Calculated properties

According to PBEsol, Fe1 Ni6 Pt1 in Cmcm (biaxially strained by +1.5% in the (010) plane) has a DOS near EF (about ±0.4 eV) of 1.183 states/eV per atom, a degree of spin polarisation around EF of -53.59 %, a highest spin magnetic moment among all atomic sites of 2.872 μ_B, a strain energy of 6.618 meV per atom and a direction-averaged in-plane stress σip (positive for tension) of 6.156 GPa. At the PBE+U level, Fe4 La1 O7 Sr1 in C2 shows a magnetization M of 0.00 μB per atom.